Simulation summary

crystal; space group; case; functional; result
SrB6; Pm-3m; -1.5% uniaxial strain along [110]; r²SCAN+D3(BJ); "strain energy 1.873 meV atom⁻¹; σ (uniaxial, tension positive) -3.682 GPa"
triclinic Lu₂ScAuO₆; #2; -; hybrid DFT (HSE06); "onset of the high-absorption region (α ≥ 10/μm) 4.090 eV; R at 589 nm 14.07 %; real part of the complex refractive index at 589 nm 2.200; optical constant k at λ = 589 nm 0.000; real part of the complex refractive index at 193 nm 2.493; optical constant k at λ = 193 nm 0.356"